Simulation summary

GGA-PBE run on LiPd2Sn (space group Fm-3m), neutral Pd vacancy, 32-atom cell finished: density of electronic states g(E) within roughly 0.4 eV on either side of the Fermi level = 0.394 states/eV per atom